Relaxed structures from a DFT study of the ligand transfer F* + Hacac → acac* + HF, which hands acac to a top Sc atom (originally bonded to 5 F) on ScF3(100) at its fivefold site

They can include metastable forms and reference structures, such as a clean host or a free molecule. Learned potentials proposed many of the starting structures, and made any amorphous part.

A slab (C5F90H8O2Sc30), relaxed in r2SCAN+rVV10 with the first 35 atoms held:
135
Lattice="12.7155 0 0 0 12.7155 0 0 0 27.5" pbc="T T F"
F 8.837 1.39 6.002
F 1.21 3.934 6.002
F 6.298 6.477 6
F 11.379 9.02 6.001
F 3.749 11.561 6.002
Sc 8.912 1.263 7.825
Sc 1.282 3.806 7.824
Sc 6.368 6.349 7.822
Sc 11.455 8.892 7.823
Sc 3.825 11.435 7.824
F 10.866 0.598 7.906
F 0.639 1.844 7.917
F 3.237 3.141 7.907
F 5.725 4.387 7.915
F 8.323 5.684 7.906
F 10.812 6.931 7.918
F 0.694 8.227 7.902
F 3.183 9.474 7.919
F 5.78 10.771 7.904
F 8.268 12.017 7.918
F 4.487 0.663 8.087
F 6.963 1.904 8.101
F 9.573 3.205 8.089
F 12.049 4.447 8.099
F 1.943 5.748 8.091
F 4.419 6.989 8.096
F 7.029 8.292 8.088
F 9.506 9.533 8.1
F 12.117 10.835 8.087
F 1.877 12.076 8.102
Sc 0.005 0.001 8.293
Sc 5.091 2.544 8.293
Sc 10.177 5.087 8.293
Sc 2.548 7.63 8.292
Sc 7.634 10.173 8.293
F 8.951 1.149 10.005
F 1.352 3.693 9.971
F 6.434 6.205 10.003
F 11.529 8.776 9.972
F 3.896 11.295 9.963
F 12.655 0.131 10.207
F 5.025 2.715 10.203
F 10.061 5.275 10.198
F 2.456 7.771 10.209
F 7.557 10.361 10.198
F 4.442 0.641 11.924
Sc 1.271 3.811 11.922
F 12.071 4.438 11.893
F 7.003 8.267 11.888
Sc 11.458 8.889 11.921
Sc 3.827 11.439 11.91
Sc 8.906 1.26 11.993
F 6.973 1.88 12.043
F 9.536 3.197 11.95
F 1.891 5.731 12.025
Sc 6.367 6.35 11.977
F 4.438 6.969 11.97
F 9.542 9.525 11.973
F 12.088 10.801 12.02
F 1.909 12.059 11.967
F 10.825 0.625 12.195
F 0.657 1.907 12.214
F 3.169 3.203 12.179
Sc 10.181 5.072 12.223
F 10.83 6.987 12.191
F 0.642 8.272 12.225
F 3.202 9.537 12.214
Sc 7.635 10.152 12.231
F 5.726 10.811 12.216
Sc 5.082 2.536 12.254
F 5.748 4.441 12.264
F 8.28 5.725 12.287
Sc 2.559 7.623 12.269
F 8.284 12.058 12.261
Sc 0.013 12.706 12.268
F 8.92 1.498 13.998
F 1.13 3.967 14.007
F 6.244 6.62 14.013
F 11.351 8.99 13.999
F 3.756 11.632 13.976
F 4.935 2.35 14.195
F 10.501 4.922 14.182
F 2.625 7.524 14.231
F 7.644 9.82 14.171
F 0.14 12.565 14.219
F 8.29 12.005 15.541
F 8.337 5.737 15.562
Sc 1.234 3.835 15.921
F 5.727 4.479 15.909
Sc 11.468 8.878 15.905
Sc 3.817 11.476 15.884
F 10.803 0.585 15.996
Sc 8.874 1.186 15.995
F 6.976 1.888 16.001
Sc 6.428 6.361 15.972
F 0.626 1.956 16.111
F 0.62 8.248 16.109
F 3.229 9.588 16.123
F 5.698 10.812 16.106
F 9.555 3.132 16.226
F 3.09 3.197 16.203
Sc 10.136 5.041 16.179
F 10.86 6.984 16.207
Sc 7.673 10.204 16.195
Sc 5.091 2.566 16.291
F 1.882 5.68 16.284
F 4.54 6.974 16.306
F 7.038 8.262 16.33
F 9.602 9.482 16.304
F 12.092 10.715 16.291
F 1.965 12.049 16.293
Sc 12.705 12.705 16.347
F 4.435 0.583 16.355
Sc 2.599 7.625 16.362
F 12.094 4.441 16.469
O 8.614 0.728 17.938
F 7.127 5.949 17.912
F 9.346 5.33 17.987
H 8.144 5.662 18.003
F 5.244 2.702 18.132
O 7.699 10.757 18.088
F 12.647 0.114 18.181
F 2.509 7.769 18.194
C 8.049 0.819 19.07
H 7.263 2.757 19.227
C 7.265 11.158 19.225
H 5.703 9.738 19.475
H 8.999 2.659 19.555
C 8.042 2.164 19.719
C 7.419 12.452 19.713
C 6.554 10.126 20.043
H 7.224 9.28 20.211
H 6.995 12.653 20.686
H 7.813 2.115 20.781
H 6.206 10.511 20.998

A slab (C5F90H8O2Sc30), relaxed in r2SCAN+rVV10 with the first 35 atoms held:
135
Lattice="12.7155 0 0 0 12.7155 0 0 0 27.5" pbc="T T F"
F 8.837 1.39 6.002
F 1.21 3.934 6.002
F 6.298 6.477 6
F 11.379 9.02 6.001
F 3.749 11.561 6.002
Sc 8.912 1.263 7.825
Sc 1.282 3.806 7.824
Sc 6.368 6.349 7.822
Sc 11.455 8.892 7.823
Sc 3.825 11.435 7.824
F 10.866 0.598 7.906
F 0.639 1.844 7.917
F 3.237 3.141 7.907
F 5.725 4.387 7.915
F 8.323 5.684 7.906
F 10.812 6.931 7.918
F 0.694 8.227 7.902
F 3.183 9.474 7.919
F 5.78 10.771 7.904
F 8.268 12.017 7.918
F 4.487 0.663 8.087
F 6.963 1.904 8.101
F 9.573 3.205 8.089
F 12.049 4.447 8.099
F 1.943 5.748 8.091
F 4.419 6.989 8.096
F 7.029 8.292 8.088
F 9.506 9.533 8.1
F 12.117 10.835 8.087
F 1.877 12.076 8.102
Sc 0.005 0.001 8.293
Sc 5.091 2.544 8.293
Sc 10.177 5.087 8.293
Sc 2.548 7.63 8.292
Sc 7.634 10.173 8.293
F 8.965 1.137 10.004
F 1.345 3.685 9.969
F 6.397 6.201 10.002
F 11.508 8.786 9.964
F 3.899 11.283 9.972
F 12.638 0.144 10.207
F 5.019 2.751 10.197
F 10.11 5.238 10.204
F 2.498 7.789 10.207
F 7.55 10.365 10.202
F 4.452 0.644 11.878
Sc 1.279 3.81 11.919
F 6.99 8.272 11.858
Sc 11.446 8.888 11.915
Sc 3.824 11.444 11.919
F 1.911 12.064 11.942
Sc 8.91 1.256 11.99
F 6.975 1.891 11.99
F 9.557 3.179 11.965
F 12.087 4.441 11.98
F 1.908 5.73 11.984
Sc 6.368 6.352 11.977
F 4.439 6.976 12.046
F 9.53 9.527 11.993
F 12.082 10.805 12.005
F 10.823 0.618 12.243
F 0.657 1.906 12.214
Sc 5.091 2.535 12.22
F 3.18 3.186 12.18
F 8.272 5.709 12.215
F 10.822 6.99 12.185
F 0.634 8.273 12.164
Sc 7.625 10.147 12.239
F 5.717 10.815 12.245
F 5.734 4.441 12.296
Sc 10.18 5.068 12.263
Sc 2.547 7.63 12.263
F 3.198 9.549 12.253
F 8.276 12.053 12.26
Sc 0.015 12.704 12.261
F 8.823 1.486 13.992
F 1.238 3.964 13.995
F 6.38 6.649 14.008
F 11.383 9.004 13.987
F 3.75 11.722 13.998
F 4.964 2.219 14.175
F 10.331 4.975 14.214
F 2.493 7.537 14.218
F 7.606 9.786 14.184
F 0.224 12.533 14.207
F 5.69 4.444 15.549
F 8.22 11.997 15.545
F 10.818 0.57 15.815
Sc 1.269 3.835 15.906
Sc 11.434 8.875 15.896
Sc 3.802 11.521 15.905
Sc 8.893 1.168 15.984
F 8.259 5.71 15.982
Sc 6.361 6.347 15.969
F 0.682 1.94 16.101
F 6.967 1.857 16.132
F 4.47 7.004 16.114
F 3.186 9.637 16.062
F 5.665 10.837 16.145
Sc 5.119 2.597 16.165
F 9.538 3.083 16.216
F 3.145 3.176 16.212
F 10.831 7.007 16.17
F 0.584 8.26 16.169
Sc 7.628 10.188 16.206
F 12.147 4.413 16.33
Sc 10.15 5.019 16.34
F 1.916 5.675 16.309
Sc 2.56 7.656 16.339
F 9.569 9.497 16.272
F 12.081 10.724 16.283
Sc 12.69 12.708 16.308
F 4.441 0.649 16.449
F 6.982 8.232 16.415
F 1.967 12.09 16.385
O 8.877 0.611 17.913
F 6.156 5.57 17.906
F 5.395 3.395 17.967
H 5.809 4.572 17.994
F 12.453 0.174 18.137
O 7.787 10.719 18.1
F 10.042 5.112 18.18
F 2.591 7.803 18.173
C 9.189 0.407 19.125
C 8.202 10.826 19.308
H 11.005 1.383 19.48
H 9.611 2.462 19.506
H 8.371 8.752 19.741
C 9.967 1.478 19.815
C 8.86 11.941 19.817
H 6.852 9.474 20.23
C 7.93 9.646 20.188
H 9.94 1.381 20.898
H 9.161 11.892 20.853
H 8.315 9.778 21.196

A slab (C5F89H7O2Sc30), relaxed in r2SCAN+rVV10 with the first 35 atoms held:
133
Lattice="12.7155 0 0 0 12.7155 0 0 0 27.5" pbc="T T F"
F 8.837 1.39 6.002
F 1.21 3.934 6.002
F 6.298 6.477 6
F 11.379 9.02 6.001
F 3.749 11.561 6.002
Sc 8.912 1.263 7.825
Sc 1.282 3.806 7.824
Sc 6.368 6.349 7.822
Sc 11.455 8.892 7.823
Sc 3.825 11.435 7.824
F 10.866 0.598 7.906
F 0.639 1.844 7.917
F 3.237 3.141 7.907
F 5.725 4.387 7.915
F 8.323 5.684 7.906
F 10.812 6.931 7.918
F 0.694 8.227 7.902
F 3.183 9.474 7.919
F 5.78 10.771 7.904
F 8.268 12.017 7.918
F 4.487 0.663 8.087
F 6.963 1.904 8.101
F 9.573 3.205 8.089
F 12.049 4.447 8.099
F 1.943 5.748 8.091
F 4.419 6.989 8.096
F 7.029 8.292 8.088
F 9.506 9.533 8.1
F 12.117 10.835 8.087
F 1.877 12.076 8.102
Sc 0.005 0.001 8.293
Sc 5.091 2.544 8.293
Sc 10.177 5.087 8.293
Sc 2.548 7.63 8.292
Sc 7.634 10.173 8.293
F 8.963 1.139 10.001
F 1.328 3.696 9.971
F 6.416 6.2 9.97
F 11.522 8.779 9.968
F 3.911 11.305 9.971
F 12.64 0.139 10.206
F 5.026 2.707 10.205
F 10.107 5.241 10.206
F 2.476 7.773 10.209
F 7.553 10.353 10.204
Sc 1.279 3.805 11.924
Sc 6.369 6.351 11.919
F 6.995 8.267 11.87
Sc 11.452 8.885 11.918
Sc 3.825 11.44 11.92
F 1.913 12.065 11.93
F 4.457 0.638 11.978
Sc 8.912 1.259 11.988
F 6.98 1.892 12.006
F 9.554 3.187 11.958
F 12.082 4.443 12.01
F 1.909 5.726 12
F 4.449 6.979 12.002
F 9.534 9.524 11.986
F 12.091 10.797 12.002
F 10.825 0.612 12.225
F 0.654 1.903 12.211
F 3.179 3.184 12.162
F 8.265 5.724 12.215
F 10.823 6.989 12.184
F 0.638 8.263 12.214
F 3.197 9.537 12.216
Sc 7.632 10.152 12.244
F 5.721 10.804 12.239
Sc 5.095 2.539 12.264
F 5.739 4.459 12.252
Sc 10.178 5.07 12.268
Sc 2.552 7.622 12.268
F 8.277 12.053 12.262
Sc 0.016 12.7 12.261
F 8.862 1.496 13.983
F 1.236 3.947 13.995
F 6.333 6.617 13.986
F 11.357 9.005 13.987
F 3.714 11.621 13.993
F 5.024 2.438 14.216
F 10.255 5.017 14.23
F 2.615 7.509 14.228
F 7.606 9.775 14.188
F 0.219 12.518 14.204
F 8.225 12.008 15.529
F 10.823 0.57 15.808
Sc 1.279 3.812 15.908
Sc 6.376 6.41 15.893
Sc 11.435 8.873 15.895
Sc 3.788 11.476 15.903
Sc 8.894 1.185 15.98
F 5.745 4.531 16.05
F 0.678 1.923 16.1
F 6.997 1.863 16.103
F 8.234 5.755 16.125
F 0.596 8.247 16.099
F 3.199 9.583 16.097
F 5.665 10.802 16.146
F 9.547 3.101 16.217
F 3.138 3.19 16.198
F 10.833 7.007 16.195
Sc 7.639 10.221 16.212
F 4.424 0.59 16.326
Sc 5.118 2.56 16.346
F 12.145 4.412 16.316
F 1.91 5.667 16.289
F 4.517 6.997 16.291
F 9.567 9.489 16.26
F 12.074 10.711 16.298
Sc 12.686 12.698 16.311
Sc 10.164 5.022 16.368
Sc 2.552 7.629 16.361
F 6.989 8.247 16.434
F 1.947 12.034 16.378
O 8.905 0.614 17.903
F 12.445 0.163 18.138
O 7.817 10.727 18.103
F 5.172 2.716 18.178
F 10.07 5.102 18.208
F 2.5 7.778 18.192
C 9.201 0.43 19.121
C 8.222 10.849 19.316
H 11.008 1.414 19.496
H 9.61 2.49 19.476
C 9.963 1.513 19.808
H 8.426 8.786 19.778
C 8.869 11.969 19.822
H 6.875 9.478 20.217
C 7.95 9.673 20.202
H 9.913 1.435 20.892
H 9.158 11.931 20.862
H 8.305 9.824 21.218
